formula, symmetry, case, theory, remark, result
hexagonal Mn₂GaC, No. 194, "double counting: fixed, bands: pbesol, kelvin: 600", "PBEsol+DMFT at 600 K with a fixed double counting, paramagnetic", -, paramagnet's gap by DMFT 0.0 eV; paramagnet's largest lasting local moment along one axis by DMFT 1.68 μB; largest instantaneous local moment along one axis by DMFT 2.48 μB
orthorhombic YMnB₂, No. 62, "double counting: fixed, bands: r2scan, kelvin: 600", "r2SCAN+DMFT at 600 K with a fixed double counting, paramagnetic", -, paramagnet's gap by DMFT 0.0 eV; lasting local moment by DMFT 1.03 μB; largest instantaneous local moment along one axis by DMFT 2.26 μB
hexagonal ScZrMn₃Ga, No. 186, "double counting: fixed, bands: r2scan, kelvin: 600", "r2SCAN+DMFT at 600 K with a fixed double counting, paramagnetic", -, paramagnet's gap by DMFT 0.0 eV; lasting local moment by DMFT 1.54 μB; instantaneous local moment by DMFT 2.56 μB
rhombohedral Ti₆AsSe₈, No. 148, "double counting: fixed, bands: r2scan, kelvin: 600", "r2SCAN+DMFT at 600 K with a fixed double counting, paramagnetic", -, "paramagnet's gap by DMFT 0.0 eV; mass enhancement by DMFT 1.32; electronic heat capacity coefficient γ by DMFT, per formula unit 29.3 mJ/(mol K²); paramagnet's largest lasting local moment along one axis by DMFT 0.20 μB; largest instantaneous local moment along one axis by DMFT 1.51 μB"
cubic Zr₃VPd₄Pb₄, No. 215, "double counting: fixed, bands: r2scan, kelvin: 600", "r2SCAN+DMFT at 600 K with a fixed double counting, paramagnetic", -, paramagnet's gap by DMFT 0.0 eV; paramagnet's largest lasting local moment along one axis by DMFT 1.84 μB; largest instantaneous local moment along one axis by DMFT 2.57 μB
trigonal CoV₃W₂Te₁₂, No. 156, "double counting: fixed, bands: r2scan, kelvin: 600", "r2SCAN+DMFT at 600 K with a fixed double counting, paramagnetic", -, paramagnet's gap by DMFT 0.0 eV; paramagnet's largest lasting local moment along one axis by DMFT 0.78 μB; largest instantaneous local moment along one axis by DMFT 1.97 μB
ZrNb3Mn6Fe2, P3m1, "double counting: fixed, bands: r2scan, kelvin: 600", "r2SCAN+DMFT at 600 K with a fixed double counting, paramagnetic", -, paramagnet's gap by DMFT 0.0 eV; paramagnet's largest lasting local moment along one axis by DMFT 0.68 μB; largest instantaneous local moment along one axis by DMFT 2.16 μB
monoclinic Co₂PdTa₄Se₁₂, No. 12, -, "PBEsol+DMFT at 600 K with a fixed double counting, paramagnetic", -, "paramagnet's gap by DMFT 0.0 eV; mass enhancement by DMFT 1.06; electronic heat capacity coefficient γ by DMFT, per formula unit 2.6 mJ/(mol K²); instantaneous local moment by DMFT 1.38 μB; lasting local moment by DMFT 0.04 μB"
cubic Co₆RhPt, No. 225, "double counting: fixed, bands: r2scan, kelvin: 600", "r2SCAN+DMFT at 600 K with a fixed double counting, paramagnetic", -, paramagnet's gap by DMFT 0.0 eV; paramagnet's largest lasting local moment along one axis by DMFT 0.69 μB; largest instantaneous local moment along one axis by DMFT 1.60 μB
orthorhombic La₄NiTi₂N₇, No. 71, "double counting: fixed, bands: r2scan, kelvin: 600", "r2SCAN+DMFT at 600 K with a fixed double counting, paramagnetic", -, paramagnet's gap by DMFT 0.0 eV; paramagnet's largest lasting local moment along one axis by DMFT 0.31 μB; largest instantaneous local moment along one axis by DMFT 1.08 μB
Ti2Mn2FeAl, Cmcm, "double counting: fixed, bands: pbesol, kelvin: 600", "PBEsol+DMFT at 600 K with a fixed double counting, paramagnetic", -, "paramagnet's gap by DMFT 0.0 eV; mass enhancement by DMFT 2.48; electronic heat capacity coefficient γ by DMFT, per formula unit 57.7 mJ/(mol K²); paramagnet's largest lasting local moment along one axis by DMFT 1.40 μB; largest instantaneous local moment along one axis by DMFT 2.46 μB"
tetragonal YFeGeH, No. 129, "double counting: fixed, bands: pbesol, kelvin: 600", "PBEsol+DMFT at 600 K with a fixed double counting, paramagnetic", -, "paramagnet's gap by DMFT 0.0 eV; mass enhancement by DMFT 2.94; electronic heat capacity coefficient γ by DMFT, per formula unit 26.6 mJ/(mol K²); paramagnet's largest lasting local moment along one axis by DMFT 1.44 μB; largest instantaneous local moment along one axis by DMFT 2.18 μB"
Mo₂Co₃Si Laves phase, -, "double counting: fixed, bands: r2scan, kelvin: 600", "r2SCAN+DMFT at 600 K with a fixed double counting, paramagnetic", -, paramagnet's gap by DMFT 0.0 eV; mass enhancement by DMFT 1.30; paramagnet's largest lasting local moment along one axis by DMFT 0.20 μB; largest instantaneous local moment along one axis by DMFT 1.76 μB
hexagonal Ti₆Cr₆Ge₅Sb, No. 189, "double counting: fixed, kelvin: 600", "PBEsol+DMFT at 600 K with a fixed double counting, paramagnetic", -, "paramagnet's gap by DMFT 0.0 eV; mass enhancement by DMFT 2.90; electronic heat capacity coefficient γ by DMFT, per formula unit 257.0 mJ/(mol K²); lasting local moment by DMFT 1.80 μB; instantaneous local moment by DMFT 2.69 μB"
orthorhombic VNi₈As₂, No. 71, "double counting: fixed, bands: pbesol, kelvin: 600", "PBEsol+DMFT at 600 K with a fixed double counting, paramagnetic", -, "paramagnet's gap by DMFT 0.0 eV; mass enhancement by DMFT 1.38; electronic heat capacity coefficient γ by DMFT, per formula unit 25.5 mJ/(mol K²); paramagnet's largest lasting local moment along one axis by DMFT 0.22 μB; largest instantaneous local moment along one axis by DMFT 1.88 μB"
tetragonal Sm₂CrCo₃Si₄, No. 115, "j: 0.62, double counting: fixed, bands: r2scan, kelvin: 600", "r2SCAN+DMFT at 600 K with J = 0.62 eV and a fixed double counting, paramagnetic", 4f levels left out; 4f moments left out, paramagnet's gap by DMFT 0.0 eV; paramagnet's largest lasting local moment along one axis by DMFT 1.61 μB; largest instantaneous local moment along one axis by DMFT 2.44 μB
TaCr2AlC2, P63/mmc, "double counting: fixed, bands: r2scan, kelvin: 600", "r2SCAN+DMFT at 600 K with a fixed double counting, paramagnetic", -, paramagnet's gap by DMFT 0.0 eV; paramagnet's largest lasting local moment along one axis by DMFT 0.85 μB; largest instantaneous local moment along one axis by DMFT 2.12 μB
orthorhombic NbFeSi, No. 62, "double counting: fixed, bands: pbesol, kelvin: 600", "PBEsol+DMFT at 600 K with a fixed double counting, paramagnetic", -, "paramagnet's gap by DMFT 0.0 eV; mass enhancement by DMFT 1.30; electronic heat capacity coefficient γ by DMFT, per formula unit 8.2 mJ/(mol K²); paramagnet's largest lasting local moment along one axis by DMFT 0.30 μB; largest instantaneous local moment along one axis by DMFT 1.73 μB"
orthorhombic Y₃Fe₄Si₆, No. 65, "u: 6.1, double counting: fixed, bands: r2scan, kelvin: 600", "r2SCAN+DMFT at 600 K with U = 6.1 eV and a fixed double counting, paramagnetic", -, paramagnet's gap by DMFT 0.0 eV; paramagnet's largest lasting local moment along one axis by DMFT 0.98 μB; largest instantaneous local moment along one axis by DMFT 1.94 μB
monoclinic CoPd₅Pb₂Bi₂Se₄, No. 5, "double counting: fixed, bands: pbesol, kelvin: 600", "PBEsol+DMFT at 600 K with a fixed double counting, paramagnetic", -, "paramagnet's gap by DMFT 0.0 eV; mass enhancement by DMFT 1.40; electronic heat capacity coefficient γ by DMFT, per formula unit 14.5 mJ/(mol K²); paramagnet's largest lasting local moment along one axis by DMFT 0.52 μB; largest instantaneous local moment along one axis by DMFT 1.45 μB"
monoclinic ZrTiVMn₂Ni, No. 8, "double counting: fixed, bands: r2scan, kelvin: 600", "r2SCAN+DMFT at 600 K with a fixed double counting, paramagnetic", -, "paramagnet's gap by DMFT 0.0 eV; mass enhancement by DMFT 1.45; electronic heat capacity coefficient γ by DMFT, per formula unit 23.4 mJ/(mol K²); paramagnet's largest lasting local moment along one axis by DMFT 0.62 μB; largest instantaneous local moment along one axis by DMFT 2.14 μB"
Fe3Ni, Fm-3m, "double counting: fixed, bands: r2scan, kelvin: 600", "r2SCAN+DMFT at 600 K with a fixed double counting, paramagnetic", -, paramagnet's gap by DMFT 0.0 eV; paramagnet's largest lasting local moment along one axis by DMFT 2.08 μB; largest instantaneous local moment along one axis by DMFT 2.50 μB
Ti3Nb2Mn6Al, P-3m1, "double counting: fixed, bands: r2scan, kelvin: 600", "r2SCAN+DMFT at 600 K with a fixed double counting, paramagnetic", -, paramagnet's gap by DMFT 0.0 eV; paramagnet's largest lasting local moment along one axis by DMFT 0.63 μB; largest instantaneous local moment along one axis by DMFT 2.13 μB
orthorhombic Mn₃C, No. 62, -, "PBEsol+DMFT at 600 K with a fixed double counting, paramagnetic", -, "paramagnet's gap by DMFT 0.0 eV; mass enhancement by DMFT 3.48; electronic heat capacity coefficient γ by DMFT, per formula unit 46.7 mJ/(mol K²); largest instantaneous local moment along one axis by DMFT 2.69 μB; lasting local moment by DMFT 1.84 μB"